Simulation summary

1. TiPd₄Zn₃ (I4/mmm, No. 139): r2SCAN meta-GGA ε_2 at 3 eV excluding the intraband (Drude) term 20, ε_2 at 5 eV excluding the intraband (Drude) term 7.4
2. La₃YGa₄ (P4/mmm, No. 123): r2SCAN meta-GGA ε_2 at 0.5 eV excluding the intraband (Drude) term 21, ε_2 at 0.75 eV excluding the intraband (Drude) term 37, ε_2 at 1 eV excluding the intraband (Drude) term 43, ε_2 at 1.25 eV excluding the intraband (Drude) term 44, ε_2 at 1.5 eV excluding the intraband (Drude) term 38, ε_2 at 2 eV excluding the intraband (Drude) term 25
3. Sr3Ag7Ga2 (R-3m): r2SCAN meta-GGA ε_2 at 3 eV excluding the intraband (Drude) term 3.6, ε_2 at 5 eV excluding the intraband (Drude) term 4.2
4. Sc₄SiC₂Bi (P6̄m2, No. 187): r2SCAN meta-GGA ε_2 at 3 eV excluding the intraband (Drude) term 10, ε_2 at 5 eV excluding the intraband (Drude) term 8.4
5. Pd₄AuZn₃ (P4/mmm, No. 123): r2SCAN meta-GGA ε_2 at 0.5 eV excluding the intraband (Drude) term 32, ε_2 at 0.75 eV excluding the intraband (Drude) term 29, ε_2 at 1 eV excluding the intraband (Drude) term 21, ε_2 at 1.25 eV excluding the intraband (Drude) term 21, ε_2 at 1.5 eV excluding the intraband (Drude) term 18, ε_2 at 2 eV excluding the intraband (Drude) term 15
6. Ba₂Ag₄ZnGa₃ (P4̄m2, No. 115): r2SCAN meta-GGA ε_2 at 0.5 eV excluding the intraband (Drude) term 63, ε_2 at 0.75 eV excluding the intraband (Drude) term 42, ε_2 at 1 eV excluding the intraband (Drude) term 35, ε_2 at 1.25 eV excluding the intraband (Drude) term 29, ε_2 at 1.5 eV excluding the intraband (Drude) term 29, ε_2 at 2 eV excluding the intraband (Drude) term 15
7. Ni3CoTe8 (C2/m): r²SCAN+rVV10 ε_2 at 0.5 eV excluding the intraband (Drude) term 52, ε_2 at 0.75 eV excluding the intraband (Drude) term 41, ε_2 at 1 eV excluding the intraband (Drude) term 33, ε_2 at 1.25 eV excluding the intraband (Drude) term 33, ε_2 at 1.5 eV excluding the intraband (Drude) term 29, ε_2 at 2 eV excluding the intraband (Drude) term 22
8. BaPtAgBi2 (P4/nmm): r²SCAN+rVV10 ε_2 at 0.5 eV excluding the intraband (Drude) term 42, ε_2 at 0.75 eV excluding the intraband (Drude) term 36, ε_2 at 1 eV excluding the intraband (Drude) term 23, ε_2 at 1.25 eV excluding the intraband (Drude) term 18, ε_2 at 1.5 eV excluding the intraband (Drude) term 17, ε_2 at 2 eV excluding the intraband (Drude) term 11
9. Mo₂FeNi (P4/mmm, No. 123): r2SCAN meta-GGA ε_2 at 0.5 eV excluding the intraband (Drude) term 90, ε_2 at 0.75 eV excluding the intraband (Drude) term 60, ε_2 at 1 eV excluding the intraband (Drude) term 50, ε_2 at 1.25 eV excluding the intraband (Drude) term 45, ε_2 at 1.5 eV excluding the intraband (Drude) term 37, ε_2 at 2 eV excluding the intraband (Drude) term 30
10. Pd4Au3In4 (Immm): r2SCAN meta-GGA ε_2 at 0.5 eV excluding the intraband (Drude) term 87, ε_2 at 0.75 eV excluding the intraband (Drude) term 61, ε_2 at 1 eV excluding the intraband (Drude) term 46, ε_2 at 1.25 eV excluding the intraband (Drude) term 29, ε_2 at 1.5 eV excluding the intraband (Drude) term 21, ε_2 at 2 eV excluding the intraband (Drude) term 14
11. Sc₂Pd₄Au₃ (C2/m, No. 12): r2SCAN meta-GGA ε_2 at 3 eV excluding the intraband (Drude) term 16, ε_2 at 5 eV excluding the intraband (Drude) term 6.7
12. Y₈C₃O₂ (C2/m, No. 12): r2SCAN meta-GGA ε_2 at 3 eV excluding the intraband (Drude) term 6.3, ε_2 at 5 eV excluding the intraband (Drude) term 4.2
13. MgPd15Cu4 (P4/mmm): r2SCAN meta-GGA ε_2 at 3 eV excluding the intraband (Drude) term 9.6, ε_2 at 5 eV excluding the intraband (Drude) term 5.4
14. TiTaB₄ (Immm, No. 71): r2SCAN meta-GGA ε_2 at 0.5 eV excluding the intraband (Drude) term 29, ε_2 at 0.75 eV excluding the intraband (Drude) term 30, ε_2 at 1 eV excluding the intraband (Drude) term 25, ε_2 at 1.25 eV excluding the intraband (Drude) term 20, ε_2 at 1.5 eV excluding the intraband (Drude) term 18, ε_2 at 2 eV excluding the intraband (Drude) term 16
15. Pd₃Au₃Zn₂ (P6̄2m, No. 189): r2SCAN meta-GGA ε_2 at 3 eV excluding the intraband (Drude) term 9.9, ε_2 at 5 eV excluding the intraband (Drude) term 4.8
16. Zr10Bi3Sb3 (P-62m): r2SCAN meta-GGA ε_2 at 0.5 eV excluding the intraband (Drude) term 61, ε_2 at 0.75 eV excluding the intraband (Drude) term 38, ε_2 at 1 eV excluding the intraband (Drude) term 33, ε_2 at 1.25 eV excluding the intraband (Drude) term 28, ε_2 at 1.5 eV excluding the intraband (Drude) term 28, ε_2 at 2 eV excluding the intraband (Drude) term 17
17. CaAuIn₂ (Cmcm, No. 63): r2SCAN meta-GGA ε_2 at 3 eV excluding the intraband (Drude) term 14, ε_2 at 5 eV excluding the intraband (Drude) term 4.0
18. MgIn₅Sn₂ (Pbam, No. 55): r2SCAN meta-GGA ε_2 at 3 eV excluding the intraband (Drude) term 5.7, ε_2 at 5 eV excluding the intraband (Drude) term 1.2
19. MgRh₃Ge₇ (R3̄c, No. 167): r2SCAN meta-GGA ε_2 at 3 eV excluding the intraband (Drude) term 21, ε_2 at 5 eV excluding the intraband (Drude) term 13
20. RuPt2 (Immm): r2SCAN meta-GGA ε_2 at 3 eV excluding the intraband (Drude) term 15, ε_2 at 5 eV excluding the intraband (Drude) term 5.0
21. Hf₃AsP₂ (P6₃/mmc, No. 194): r2SCAN meta-GGA ε_2 at 0.5 eV excluding the intraband (Drude) term 86, ε_2 at 0.75 eV excluding the intraband (Drude) term 55, ε_2 at 1 eV excluding the intraband (Drude) term 34, ε_2 at 1.25 eV excluding the intraband (Drude) term 30, ε_2 at 1.5 eV excluding the intraband (Drude) term 26, ε_2 at 2 eV excluding the intraband (Drude) term 13
22. Ba₂NiPd₃Sn₄ (P4̄m2, No. 115): r2SCAN meta-GGA ε_2 at 3 eV excluding the intraband (Drude) term 5.8, ε_2 at 5 eV excluding the intraband (Drude) term 6.8
23. Cu₂Ag₅Au₄ (P2/m, No. 10): r2SCAN meta-GGA ε_2 at 3 eV excluding the intraband (Drude) term 5.9, ε_2 at 5 eV excluding the intraband (Drude) term 3.9
24. SrAg₂Si₂ (I4/mmm, No. 139): r2SCAN meta-GGA ε_2 at 3 eV excluding the intraband (Drude) term 11, ε_2 at 5 eV excluding the intraband (Drude) term 6.9